First-principles data

InBNP [P-6m2] by PET-OMAD-S+D3(BJ) (machine-learned potential) (remark: doubtful: it relaxed to a cell whose proportions differ from the given one's by over 8%) → mean atomic volume 15.6 Å³/atom
Ir2CoAl3 [C2/m], ε_[010] = +2.4%, uniaxial by PBEsol → mean atomic volume 12.9 Å³/atom
MnFe2Ni3 [Pmmm], -1.5% biaxial strain in the (100) plane by MEAM (force field) → mean atomic volume 11.4 Å³/atom
Fe4Co3Mn [Cmmm] by r2SCAN → mean atomic volume 11.7 Å³/atom
Pb3Ti2SnO9 [Pm], +1.5% biaxial strain in the (001) plane by PBEsol → mean atomic volume 13.2 Å³/atom
HfNb3O8 [Immm] by MACE-MPA-0 (machine-learned potential) → mean atomic volume 12.4 Å³/atom
Cs4WTeO6 [P3] by LDA → mean atomic volume 25.0 Å³/atom
MgZn4O5 [P3m1], P3m1 ordering, 20% unlike pairs by MACE-MPA-0 (machine-learned potential) → mean atomic volume 12.4 Å³/atom